r2SCAN molecular dynamics gives the recoil ejection of Cl from the surface of aminated monoclinic HfO2(001), with 3.8 bridging NH2 and 3.8 bridging OH per nm², then modified (added HCl: 0.9 per nm²) (outward normal impulse on the chlorine atom, bound to 1 surface hafnium atom and recessed 0.25 Å from the highest atom, recoil energy 6.103 eV, one trajectory in a 1.06 nm² cell at 0 K) a F_restoring on Cl at t = 8.8 fs of 1.28 eV/Å, a F_restoring on Cl at t = 19.3 fs of 1.25 eV/Å, a F_restoring on Cl at t = 28.3 fs of 1.04 eV/Å, a F_restoring on Cl at t = 38.8 fs of 0.86 eV/Å and a F_restoring on Cl at t = 50.8 fs of 0.72 eV/Å.
r2SCAN+rVV10 gives the reaction O-H* + O-AlBr2* → (O)2AlBr* + HBr (later ligand exchange; following O-H* + AlBr3 → O-AlBr2* + HBr; the grafted Al is bonded to one O and one OH of the surface) on a-SiO2 surface, OH coverage 4.1 nm⁻² (1.45 nm² slab cell) (remark: one patch of a glass that a learned potential made) a Bader charge of the reacting Al atom at the transition state of 2.50 e and a Bader charge of the reacting Br atom at the transition state of -0.21 e.
G0W0@ωB97X-D3(BJ)//ωB97X-D3(BJ) gives gaseous Cp (name: cyclopentadienyl radical) (remark: not checked against measurements) a binding energy of occupied level 7, counted from the highest, with levels of like energy grouped of 13.7 eV, a binding energy of occupied level 8, counted from the highest, with levels of like energy grouped of 14.1 eV, a binding energy of occupied level 9, counted from the highest, with levels of like energy grouped of 17.6 eV, a binding energy of occupied level 10, counted from the highest, with levels of like energy grouped of 18.2 eV, a binding energy of occupied level 11, counted from the highest, with levels of like energy grouped of 22.1 eV and a binding energy of occupied level 12, counted from the highest, with levels of like energy grouped of 22.8 eV.
r2SCAN+rVV10 gives the reaction B(CH3)3(g) → B(CH3)2* + CH3* (dissociative adsorption) at neighbouring atoms of two dimers in one row (bare Si and bare Si) on Si(001)-(2×1):H surface, apart from the reacting sites (2.36 nm² slab cell) a bond distance of the new B-Si bond in the product state of 2.02 Å and a bond distance of the new C-Si bond in the product state of 1.89 Å.
r²SCAN predicts that a Si dangling bond (backed by two Si and one O) near the interface of HfSiO4 on Si(001) (0.6 Å into the Si from interface 2, the lower (001) face of Si against HfSiO4, total charge 0, reaction: Si-H + HF → Si-F + H2) (remark: one path at one site in one model; an end point may not be fully relaxed; more than one step, with one saddle converged; HSE06 and r2SCAN have different tops; only H's modes are counted; not checked against measurements) has a zero-point energy contribution to the forward reaction barrier for hydrogen (¹H) of -0.107 eV, a change in forward barrier height due to zero-point energy, deuterated of -0.076 eV, a zero-point shift of the backward barrier, protium of 0.026 eV, a zero-point shift of the backward barrier, ²H of 0.018 eV, a change in reaction energy due to zero-point energy, for hydrogen of -0.133 eV and a ΔE_ZPE (reaction, D) of -0.094 eV.
DD-RSH-CAM gives a substitutional Nb impurity at the Ga site (Nb(Ga)) in zinc-blende GaSb (space group F-43m) a dNN(Nb–Sb) at q = 0 of 2.71 Å, an off-center displacement of Nb (charge state 0) of 0.14 Å, a dNN(Nb–Ga) at q = -1 of 2.83 Å and an off-center displacement of Nb (charge state -1) of 2.48 Å.
r²SCAN predicts that iron on the gallium sublattice at the Ga core of an undissociated 60° perfect dislocation in GaAs (space group F-43m) (Burgers vector 1/2⟨110⟩, line along ⟨110⟩, glide plane (111), core structure: glide set, with a 5/7 ring and a single period, one defect per 16.0 Å of line) (remark: this method missed its lab check in Si; includes the potential of a charged line, which depends on the cell) has a binding energy to the dislocation (positive = attractive) at a Fermi level 0.16 eV above the VBM of 0.23 eV and a binding energy to the dislocation (positive = attractive) at a Fermi level 0.72 eV above the VBM of 0.45 eV.
r2SCAN + Kubo-Greenwood on PBEsol geometries gives amorphous Ni60Al15C25 (melt-quenched, begun with parallel moments, atoms at rest, two spin channels in parallel) (remark: the same calculation in PBEsol missed its lab check on glasses; some light atoms bonded to each other; this functional tends to overestimate metals' moments; a learned potential made the glass) a residual (temperature-independent) part of the resistivity of 191 μΩ-cm.
r²SCAN predicts that an O atom (bonded to 3 Ga; 3.04 Å from the defect) at an O vacancy (charge 0; the missing O was bonded to 2 Ga and 1 Zn; nearest metals Ga at 1.5 Å, Ga at 1.5 Å, Zn at 2.0 Å, Ga at 2.9 Å and Zn at 3.5 Å) in amorphous oxide with a metal composition of In:Ga:Zn = 1:3:2 (remark: not checked against measurements; a learned potential made the glass; with the core hole its sign may differ) has an initial-state O 1s core-level shift (CLS) from the mean O binding energy in the defect-free film of 0.53 eV and an initial-state oxygen 1s core-electron binding energy minus that of the same atom without the defect of -0.09 eV.
r²SCAN gives an O atom (bonded to 4 In; to 3 In without the defect; 2.30 Å from the defect) at an O vacancy (charge +2; the missing O was bonded to 3 In and 1 Zn; nearest metals In at 2.3 Å, In at 2.3 Å, In at 2.6 Å, Zn at 2.7 Å and In at 3.3 Å) in non-crystalline In-Zn oxide of metal composition In:Zn = 2:1 (remark: such values missed their lab check; a learned potential made the glass; includes a lasting rearrangement of the glass) an oxygen-17 quadrupolar coupling C_Q of 3.87 MHz and an EFG tensor asymmetry of 0.63.
harmonic transition-state theory on optB88-vdW//rev-vdW-DF2 predicts that the reaction Si3H8* → SiH3SiHSiH3* + H* on Si-terminated NiSi2(111) precovered with 7.8 CO per nm² (1.15 nm² cell) (remark: the same calculation in rev-vdW-DF2 missed its lab check on clean surfaces' barriers; the surface itself rearranges; the layer rearranges into a lower form than its reference; an adsorbed state may be short-lived; the layer has a lower arrangement that the search missed; counts from the reactant's rearranged layer; the top may be too high, as its layer is in a higher form than the reactant's; the layer is metastable) has a base-10 logarithm of the forward reaction rate constant in s⁻¹ at 200 °C of 6.5, a base-10 logarithm of the forward reaction rate constant in s⁻¹ at 300 °C of 7.4 and a base-10 logarithm of the forward reaction rate constant in s⁻¹ at 400 °C of 8.1.
BEEF-vdW on rev-vdW-DF2 geometries predicts that an ordered monolayer of the thiol C6H5F9S (R-SH → RS* + H*, R = 1H,1H,2H,2H-perfluorohexyl, H* on a surface anion) on bare (-111) surface of the monoclinic polymorph of ZrO2 (molecules packed at 3.38 per nm², 3 to a cell) (remark: this kind of calculation missed its lab check; such changes were mostly too negative; protons moved, so the layer isn't quite the equation's product) has a work function shift ΔΦ on coating (vacuum-level step, excluding band bending) of 0.23 eV.
PBEsol on rescaled r2SCAN geometries gives decohesion at a (111) layer of iridium atoms substituting for rhodium in Rh (space group Fm-3m) (Ir coverage 4.0 atoms nm⁻² or 1 per 4 primitive 1×1 cells, no net cell charge, cleavage through a 2.19 Å interlayer gap) (remark: not checked against measurements) a change in the work of rigid separation from the pure host value, per iridium atom of 0.14 eV, a peak cohesive stress in unrelaxed cleavage, approximated by the stress at r2SCAN's peak-stress opening of 39.1 GPa and a relative shift of the maximum traction from the pure-crystal value, estimated at the opening of maximum traction in r2SCAN of 3.4 %.
optB88-vdW//rev-vdW-DF2 predicts that NiCl2* on Ni/Si-terminated NiSi(111) with Si* preadsorbed at 2.6 nm⁻² (simulation cell of 1.16 nm² in the surface plane) (remark: the same calculation in rev-vdW-DF2 missed its lab check on clean surfaces; it may split as it lands) has an E_ads (negative if bound) of -3.55 eV and an E_ads − E_ads(clean surface), positive if weaker of 0.49 eV.
HSE06 on r2SCAN geometries predicts that a Zn atom (bonded to 4 O; to 5 O without the defect; 2.59 Å from the defect) at an O vacancy with one H 2.4 Å away (charge -1; as H on metal; the missing O was bonded to 2 In, 1 Ga and 1 Zn; the metals nearest to the vacant site are In at 1.5 Å, In at 1.8 Å, Zn at 2.6 Å, Ga at 2.9 Å and Zn at 3.7 Å) in amorphous In-Ga-Zn oxide (In:Ga:Zn = 5:1:3) (remark: such values missed their lab check; a learned potential made the glass; it may ionize in a larger cell; metals trap two of the electrons, and in HSE06 such forms are almost never as stable as charge +1) has a C_Q(⁶⁷Zn) of -25.8 MHz.
r²SCAN predicts that an In atom (bonded to 5 O; 2.87 Å from the defect) at an O vacancy holding two H (charge +2; as one H on metal and a hydroxyl; the missing O was bonded to 2 In and 1 Ga; nearest metals Ga at 1.8 Å, In at 2.0 Å, In at 2.3 Å, In at 3.2 Å and In at 3.5 Å) in amorphous oxide with a metal composition of In:Ga:Zn = 10:1:1 (remark: such values missed their lab check, which had only other elements; a learned potential made the glass) has a ¹¹⁵In C_Q of -255 MHz and an EFG tensor asymmetry of 0.36.
r2SCAN on r2SCAN+rVV10 geometries gives a surface O atom (bonded to H and Zn, and to Si of the adsorbate; donating an H bond to O; 0.5 Å above the adsorbate-free surface's top heavy atom) beside reacted SiH2I2 (split into SiH2 (on O) and 2 × I (on Zn)) on hydroxyl-covered wurtzite-type ZnO(0001) bearing 5.6 bridge-bonded OH groups per square nanometer (θ = 0.92 nm⁻²) (remark: the slab has an unscreened polarization field; other products may be lower) a ground-state q_Bader(O) of -1.51 e and a Bader charge of O with the core hole (hole charge included) of -0.92 e.
DD-RSH-CAM predicts that a substitutional Sn impurity at the Si site (Sn(Si)) in Si2CN4 (space group Aea2) has a (0/2−) CTL above the VBM of 4.83 eV and a (0/2−) CTL below the CBM of 2.63 eV.
r²SCAN gives an interstitial W in organosilicate glass (SiCOH), CH3/Si = 1/3 (charge q = +1, average of all cells) (remark: not checked against measurements; the glass is a bond-switching model; charge or spin leaves the guest in some cells; an electronic state is unsure; a lower path may be missing; a saddle is unconfirmed) an overall barrier to travel 10 Å from the most stable position of 2.99 eV.
HSE06 on r2SCAN geometries predicts that a Ga atom (bonded to 4 O; 3.64 Å from the defect) at an O vacancy holding two H (charge 0; as two H on metals; the missing O was bonded to 3 Ga; nearest metals Ga at 1.8 Å, Ga at 2.1 Å, Ga at 2.2 Å, Zn at 3.4 Å and Ga at 3.5 Å) in non-crystalline Ga-Zn oxide of metal composition Ga:Zn = 2:1 (remark: such values missed their lab check; a learned potential made the glass; the sign means little, as η is near 1) has a C_Q (e²qQ/h) of ⁷¹Ga of 21.0 MHz.
harmonic transition-state theory on r2SCAN+rVV10//rev-vdW-DF2 predicts that the reaction Si2H6* → SiH3SiH2* + H* on Ru(10-15) precovered with 8.9 O per nm² (1.35 nm² cell) (remark: the same calculation in rev-vdW-DF2 missed its lab check on clean surfaces' barriers; the search may have missed a lower arrangement of the layer; the barrier may be too low, as DFT didn't follow the whole path) has a log10 of the reactive sticking probability at 300 °C, assuming no blocking by the layer of 0.0.
r2SCAN+rVV10 on r2SCAN geometries predicts that borosilicate glass with four B for every 15 Si, containing one interstitial Ni atom (q = +1 e, Fermi level in mid-gap, arithmetic mean over the global-minimum sites of the cells) (remark: not checked against measurements; the glass is a bond-switching model) has a solution energy relative to bulk Ni of 2.50 eV and an insertion energy relative to an isolated Ni atom of -2.35 eV.
harmonic transition-state theory on optB88-vdW//rev-vdW-DF2 gives the SiH2I2* → SiHI2* + H* step on RhSi(011) with Si termination, MnP prototype, axes b < a < c, and 10.1 F per nm² preadsorbed (simulation cell of 1.58 nm² in the surface plane) (remark: the same calculation in rev-vdW-DF2 missed its lab check on clean surfaces' barriers; the layer has a lower arrangement that the search missed; the barrier may be too high, as the path starts above the reactants' lowest state; the surface itself rearranges; counts from the reactant's rearranged layer; the top may be too high, as its layer is in a higher form than the reactant's; may include a further rebuilding of the surface) a log10 of the reactive sticking probability at 300 °C, assuming no blocking by the layer of -10.6.
PBEsol predicts that diffusion of the pair of substitutional Cl and a vacancy on Al sites along the Σ5 (310)[001] symmetric tilt grain boundary in CsCl-type IrAl (remark: not checked against measurements) has an Em along [001] of 2.14 eV, an Em along [1-30] of 5.60 eV, a lowest activation energy for migration along the boundary minus that in the bulk of -0.18 eV and a migration barrier in the easiest direction minus the bulk's, plus the segregation energy of -2.42 eV.
HSE06 gives a complex of a substitutional Ga impurity at the Si site and a substitutional B impurity at the Si site (Ga(Si)–B(Si)) in 4H-SiC (space group P63mc) (4H polytype, charge -1, spin 1/2, on the hexagonal site of Si and the hexagonal site of Si, about C1 symmetry, nucleus: B with 4 C at 1.67 to 1.82 Å, part of the defect, 1.67 Å from the atom with the most spin) (remark: in a test radical the isotropic part was over 25% off the all-electron value) a smallest-magnitude principal value of the ¹¹B hyperfine tensor of -16.2 MHz, an intermediate-magnitude principal value of the ¹¹B hyperfine tensor of -19.8 MHz, a largest-magnitude principal value of the ¹¹B hyperfine tensor of -21.9 MHz and a core polarisation term of the ¹¹B isotropic HFCC of -0.11 MHz.
harmonic transition-state theory on rev-vdW-DF2 gives the reaction of adsorbed NH3 with adsorbed I to form adsorbed NH2 and HI on the Si-terminated (210) surface of HfSi (lattice constants b < c < a) (remark: this method missed its lab check on barriers) a log10 of the reverse rate coefficient in s⁻¹ per surface site at 300 °C, for unit coverages of the reacting species of 12.0.
r2SCAN+rVV10//rev-vdW-DF2 gives solid Cr(C7H5F3)(CO)3 (C7H5F3 has SMILES FC(F)(F)c1ccccc1) (crystal of discrete molecules packed in P21/c, 4 f.u. in the primitive cell) (remark: the same calculation in rev-vdW-DF2 missed its lab check on differences between like compounds; a free molecule wasn't fully relaxed) a sublimation energy excluding zero-point and thermal contributions of 113.9 kJ mol⁻¹ and a heat of sublimation at 298 K of 107.8 kJ mol⁻¹.
LDA gives anatase TiO2 with 2 Y for Ti and 1 O vacancy in 24 formula units (lowest arrangement found, stress-free, space group Pm, the ideal anatase cell's axes a ≤ b) (remark: not checked against measurements; includes local shifts around the defects) a mean Ti polar displacement along the a axis of 0.000 Å, a polar displacement parallel to b averaged over titanium sites of 0.003 Å, an average polar displacement of Ti along c of 0.005 Å and an ionic polarisation (point-charge model, formal valences) of 0.5 μC cm⁻².
HSE06 predicts that BePd3 (space group Cmcm) (remark: not checked against measurements) has a ballistic-limit conductance per cross-sectional area, current crossing the (001) plane of 0.550 ×10¹⁵ S/m², a ballistic-limit conductance per cross-sectional area, current crossing the (100) plane of 0.724 ×10¹⁵ S/m², a ballistic-limit conductance per cross-sectional area, current crossing the (010) plane of 0.578 ×10¹⁵ S/m², a ballistic-limit conductance per cross-sectional area, current crossing the (110) plane of 0.700 ×10¹⁵ S/m², a ballistic-limit conductance per cross-sectional area, current crossing the (101) plane of 0.689 ×10¹⁵ S/m² and a ballistic-limit conductance per cross-sectional area, current crossing the (011) plane of 0.537 ×10¹⁵ S/m².
rev-vdW-DF2 predicts that Cl on an outer site of S in free-standing monolayer TiS3 (remark: depends on the cell's size; a carrier spreads over the cell; such values missed their lab check) has a (0/−) CTL above the VBM of 0.26 eV, a (0/−) CTL below the CBM of 0.04 eV and a defect level ε(0/-1) with respect to the vacuum level of -5.32 eV.
transition-state theory with Eckart tunneling on CCSD(T)//ωB97X-D3(BJ) predicts that the gas-phase formation of GeCl3OC(CH3)(O) and HCl from GeCl4 and CH3C(O)OH by protonolysis (remark: the same calculation in ωB97M-V missed its lab check on rates; its basis overbinds saddles with such heavy atoms, so the barrier is probably too low) has a log₁₀ of the second-order rate constant (cm³ molecule⁻¹ s⁻¹) in the infinite-pressure limit at 100 °C of -24.4, a log₁₀ of the second-order rate constant (cm³ molecule⁻¹ s⁻¹) in the infinite-pressure limit at 200 °C of -22.3, a log₁₀ of the second-order rate constant (cm³ molecule⁻¹ s⁻¹) in the infinite-pressure limit at 300 °C of -20.9 and a log₁₀ of the second-order rate constant (cm³ molecule⁻¹ s⁻¹) in the infinite-pressure limit at 400 °C of -20.0.
r²SCAN predicts that the H interstitial near the SiO2/Si(001) interface (model 2) (3.9 Å into the amorphous SiO2 from interface 1, bonded to 1 H at charge +1, bonded to 1 H at charge -1, Fermi level at the VBM of Si, against H2 molecules) (remark: one site in one model; its rebonding leaves an atom further out short of a bond; the defect moves or rebonds away from this site; not checked against measurements) has a formation energy of the +1 charge state of -0.20 eV, a formation energy of the 0 charge state of -0.23 eV and a formation energy of the -1 charge state of 0.43 eV.